{"formula": "Li₂CoFe₃O₆", "sg": "C2/m", "xc": "r2SCAN+U", "remark": "the magnetic order is undecided", "magnetic moment per atom [Bohr magnetons per atom]": 0.92}
{"formula": "K₃NpMo₂O₁₀", "sg": "P-1", "xc": "r2SCAN", "remark": "the magnetic order is undecided", "magnetic moment per atom [Bohr magnetons per atom]": 0.00}
{"formula": "Na₂CuAs", "sg": "Cmcm", "xc": "r2SCAN", "mass per unit volume [g/cm^3]": 3.70, "decomposition energy ΔEd (compound minus competing phases) [meV per atom]": -30, "cohesion energy [eV atom⁻¹]": 2.70}
{"formula": "TlAuSe", "sg": "Pmma", "xc": "HSE06", "theoretical band gap Eg [eV]": 0.22}
{"formula": "Lu2MnSe4", "sg": "Fd-3m", "xc": "PBE", "mass per unit volume [g/cm^3]": 6.39, "decomposition energy ΔEd (compound minus competing phases) [meV per atom]": 16, "cohesion energy [eV atom⁻¹]": 4.65}
{"formula": "LuSiH₄Cl₃", "sg": "R-3", "xc": "GW (G0W0 from r2SCAN)", "theoretical band gap Eg [eV]": 8.36}
{"formula": "CaCrSiS₄", "sg": "I-4", "xc": "r2SCAN+rVV10", "mass per unit volume [g/cm^3]": 2.81, "cohesion energy [eV atom⁻¹]": 4.58}
{"formula": "CeRu2Al2", "sg": "P-3m1", "xc": "r2SCAN", "mean atomic volume [Å³ per atom]": 17.9}